| Formula | Space group | Theory | Result |
|---|---|---|---|
| PdPtGa2 | P-3m1 | r2SCAN | density 10.87 g/cm³; cohesive energy 4.48 eV/atom; states at Fermi level 0.24 per eV per atom |
| BiInSe2 | R-3m | HSE06 | density 6.89 g/cm³; energy above competing phases 114 meV/atom |
| MgC | Fm-3m | r2SCAN | density 2.43 g/cm³; cohesive energy 3.39 eV/atom; states at Fermi level 0.395 per eV per atom |
| Fe2CoRh | Pmma | r2SCAN | density 9.09 g/cm³; energy above competing phases 21 meV/atom; cohesive energy 5.08 eV/atom; states at Fermi level 0.59 per eV per atom |